crystal; space group; functional; result
BaCuSnGe2; I4mm; r²SCAN; calculated E_gap 0.00 eV
Cd3Zn2Se2Te3; R3m; PET-OMAD-S (machine-learned potential); "Voigt–Reuss–Hill shear modulus 16.89 GPa; Hill-averaged Young's modulus 45.24 GPa; elastic modulus C11 70.83 GPa; elastic modulus C12 34.34 GPa; elastic modulus C13 32.10 GPa; elastic modulus C33 83.57 GPa"
CsK2Cl3; P-3m1; WC; ΔHf -2.18 eV atom⁻¹
NaLiZnSiSe4; Pc; PET-OMat-S (machine-learned potential); incompressibility 32 GPa